DFT results

compound & symmetry & case & method & volume change on inserting one I atom [Å^3] & ΔM_tot of the cell on adding one I atom [μ_B] \\
\hline
rhombohedral PdGe64 & R-3m & interstitial iodine & DFT-r2SCAN & 46.1 & 0.00 \\
rhombohedral Ti6GaC & R-3 & interstitial iodine & DFT-r2SCAN & 28.3 & -4.2 \\
Hg3CdTe4 & P-43m & interstitial I & r2SCAN+rVV10 & 44.8 & 0.00 \\